Calculated properties

a mean-field microkinetic model on r²SCAN+rVV10//rev-vdW-DF2 (worse than guessing on published processes) gives thermal ALD of Mo on Mo(110) from Mo(N(CH3)2)4, then O3, then H2 (doses: 10 Pa for 2 s then 100 Pa for 10 s then 100 Pa for 10 s, with 5 s purges) (remark: this model missed its lab check; the model has no sink for the precursor's carbon, so any that stays limits growth; saturation is unsure, as dense layers rebuild the surface; no growth of Mo, with solid MoO2 favoured; that may be false, as this functional puts deposition too far uphill) a net growth per cycle (GPC) of Mo at 100 °C of 0.00 atoms/nm², a net growth per cycle (GPC) of Mo at 200 °C of 0.00 atoms/nm², a net growth per cycle (GPC) of Mo at 300 °C of 0.00 atoms/nm² and a net growth per cycle (GPC) of Mo at 400 °C of 0.045 atoms/nm².